First-principles data

When WGeSi in C2/c is calculated with HISS, the calculated band gap E$_g$ is 0.00 eV.

We ran rVV10 on Hf2TiS3Se3 in R3 (remark: without LO-TO splitting) and found that its maximum zone-center phonon frequency (no LO-TO splitting) is 303 1/cm.

When ordered Mg$_{0.5}$Zn$_{0.5}$Y in Fm-3m is calculated with r²SCAN, the resistivity ρ at 300 K is 68.2 uOhm cm.

When SnGeMo2O8 in Imm2 is calculated with HSE (remark: not the ground state), the highest spin moment of any atom is 1.306 μ_B and the E$_{mix}$ (ref. SnMoO$_4$ and GeMoO$_4$, both I41md) is 7.883 meV per atom.

We ran r2SCAN+SOC on SrLa$_2$Hg$_3$ in P4/mmm (+3% [100]/[001] shear strain) and found that its electronic density of states near the Fermi level (within about 0.2 eV) is 0.913 states/eV per atom, its energy difference ΔE with respect to the unstrained lattice is 1.928 meV per atom and its shearing stress (τ) is 0.693 GPa.

We ran r²SCAN on WCu in P4/mmm and found that its e-ph resistivity at 300 K (I ∥ ab) is 12.79 uOhm cm, its ρ$_{ph}$(300 K) along c is 25.84 uOhm cm, its electron-phonon coupling constant λ is 0.728 and its electron mean free path (EMFP) at 300 K is 4.954 nm.

We ran r²SCAN on AuGaSe$_2$ in C2/m and found that its average volume per atom is 23.7 A^3/atom.

When BaAs$_2$Sb in C2/m is calculated with MACE-MPA-0 (machine-learned potential) (remark: without LO-TO splitting), the maximum zone-center phonon frequency (no LO-TO splitting) is 192 1/cm.